DFT results

Compound & Space group & Functional & net magnetization [μ_B/atom] \\
\hline
KBrF4 & I4/mcm & PBE0 & 0.00 \\